Measurements on undoped MgSiO3 (enstatite, Pbca) find a band gap of 8.8 eV (300 K, normal-incidence specular reflectance). When a Pb_Si center in high-pressure clinoenstatite (MgSiO3) (space group C2/c, no. 15) (12.5% Pb) is calculated with HSE06, the calculated largest spacing between adjacent energy levels near the Fermi level is 4.225 eV and the calculated energy gap between occupied and unoccupied states is 4.225 eV.

When a (10-10)-oriented surface of Mo7Ta (space group R-3m, no. 166) (3.9 Å film) is calculated with HSE12s, the DOS within ~0.2 eV of E_F is 0.637 states/eV per atom.

When a (110) film of GaCuLaCa (about 10 Å thick, with Sr for the outermost Ca) is calculated with PBEsol, the calculated VBM–CBM gap is 0.00 eV.

We ran HSE06 on a neutral V_Ir center in InIr2Sc (space group P4/mmm, no. 123) (32-atom cell, from the pure elements) (remark: doubtful: it includes the strain energy of another functional's geometry) and found that its E_f is 1.71 eV.

We ran HSE06 on a (100)-oriented surface of CsBr2 (space group I4/mmm, no. 139) (12.2 Å film) and found that its ionization potential is 5.86 eV.

We ran r2SCAN on TiW3 (space group R-3m) and found that its cell parameter a is 8.905 Å, its unit-cell edge length c is 2.767 Å, its density ρ is 15.71 g/cm³, its mean NN distance is 2.731 Å and its minimum distance between any two atoms is 2.731 Å.

When a (010)-oriented surface of Bi2ZnO4 (space group C2/m, no. 12) (3.4 Å film) is calculated with r2SCAN+rVV10, the ionization potential is 5.76 eV.

Experiment gives undoped Cu2ZnSiTe4 (tetragonal, I-42m) a band gap of 1.47 eV. When V substituting for Si in stannite Cu2ZnSiTe4 (space group I-42m) (1 in 4) is calculated with r2SCAN (remark: doubtful: the moment doesn't fit the electron count, so bands are partly filled on this k-mesh), the calculated largest spacing between adjacent energy levels near the Fermi level is 0.458 eV and the calculated energy gap between occupied and unoccupied states is 0.000 eV.